| Compound | Space group | System | Functional | Result |
|---|---|---|---|---|
| AgCu3 | P4/mmm | (110) surface, 9.5 Å film | optPBE-vdW | average DOS within approximately ±0.2 eV of the Fermi level 0.304 states/eV per atom |
| VPd₂Ag | P4/mmm, No. 123 | - | rVV10 | average DOS within approximately ±0.2 eV of the Fermi level 0.958 states/eV per atom; mean carrier speed at the Fermi energy 3.292 10⁵ m/s |
| Zr2RhAu6 | C2/m | (100) surface, 12.0 Å film | r2SCAN | average DOS within approximately ±0.2 eV of the Fermi level 0.616 states/eV per atom |
| HfMoN₂ | P6̄m2, No. 187 | - | r2SCAN | average DOS within approximately ±0.2 eV of the Fermi level 0.246 states/eV per atom; mean carrier speed at the Fermi energy 2.209 10⁵ m/s |